Computed values

alpha-GeTe (R3m), +0.5% biaxial strain in the (0001) plane
functional: mBEEF
calculated minimum vertical band gap: 0.512 eV

PbSe2 (No. 140), +1.5% biaxial strain in the (001) plane
functional: GFN1-xTB (tight binding)
cell volume per atom: 23.6 A^3/atom

Rh2Cu3 (No. 139), at 8 GPa
functional: TASK
mean density of states in a window of roughly ±0.2 eV centred on EF: 0.821 states/eV per atom
spin polarization P close to the Fermi level: -48.91 %
largest local spin magnetic moment μ_spin: 0.732 μB

Y2GeS (No. 166)
functional: LDA
mean density of states in a window of roughly ±0.2 eV centred on EF: 0.295 states/eV per atom
average band velocity magnitude at EF: 4.558 10⁵ m/s